When hexagonal As1 Li1 Sr1 [P6$_{3}$/mmc, hexagonal] is calculated with DFT-PBEsol (remark: without LO-TO splitting), the highest phonon wavenumber at q = 0 (without LO–TO splitting) is 392 1/cm. When RhAl5 [I4/mcm] is calculated with PET-MAD-S 1.6 (machine-learned potential), the enthalpy of formation is -0.48 eV atom⁻¹. When orthorhombic iron monoaluminide (FeAl) [Imma, orthorhombic] (+2% biaxial strain parallel to (001)) is calculated with hybrid DFT (HSE06) (remark: doubtful: it relaxed to a cell whose proportions differ from the given one's by over 8%), the magnetic moment is 1.27 μ_B/atom. When monoclinic Pb1 Se4 Sn2 Zn1 [Cm, monoclinic] is calculated with DFT-PBEsol, the volume per atom is 26.7 Å³/atom.